Simulation summary

At the r2SCAN+rVV10 level, the band of the Hf-O stretch of O bonded to Hf and Si (mixed with the Si-O stretch of O bonded to Hf and Si; one mode per cell) at the reacting site after the step Hf-O-H* + SiMe3(NMe2) → Hf-O-SiMe3* + HNMe2 (earlier: HfCl4 binds at O-H and loses Cl as HCl, then H2O replaces the grafted group's Cl with OH, releasing HCl (three times)) on α-cristobalite SiO2(101) surface with 4.9 single silanol groups per nm² (1.6 nm² surface cell) (remark: not checked against measurements; the product may have lower forms) shows an integrated IR absorption intensity per cell, polarised along the surface normal of 20 km/mol.